{"formula": "gaseous W(O)Et4", "case": "name: tetraethyloxotungsten", "xc": "ωB97X-D3(BJ)", "ZPVE [eV]": 7.207}
{"formula": "gaseous Mg(NH2)(NHtBu)⁺", "case": "doublet, cation of: amido(tert-butylamido)magnesium", "xc": "ωB97X-D3(BJ)", "ZPVE [eV]": 4.401}
{"formula": "gaseous SbCl3(SMe2)⁻", "case": "doublet, anion of: trichloro(dimethyl sulfide)antimony", "xc": "ωB97X-D3(BJ)", "ZPVE [eV]": 2.167}
{"formula": "gaseous VCp(OH)⁻", "case": "quintet, anion of: (cyclopentadienyl)(hydroxo)vanadium", "xc": "ωB97X-D3(BJ)", "remark": "the ion is at best metastable", "ZPVE [eV]": 2.610}
{"formula": "gaseous AsH2(NiPr2)⁻", "case": "doublet, anion of: (diisopropylamino)arsine", "xc": "ωB97X-D3(BJ)", "remark": "the ion is at best metastable", "ZPVE [eV]": 5.622}
{"formula": "gaseous SbCl3(NHMe2)⁺", "case": "doublet, in loosely held pieces, cation of: trichloro(dimethylamine)antimony", "xc": "ωB97X-D3(BJ)", "ZPVE [eV]": 2.599}
{"formula": "gaseous MnCp(C2Me2)(CO)⁺", "case": "doublet, cation of: (2-butyne)(carbonyl)(cyclopentadienyl)manganese", "xc": "ωB97X-D3(BJ)", "remark": "a ground state's spin is unsure", "ZPVE [eV]": 4.970}
{"formula": "gaseous Hf(OMe)4(NMe3)", "case": "name: tetramethoxo(trimethylamine)hafnium", "xc": "ωB97X-D3(BJ)", "ZPVE [eV]": 7.892}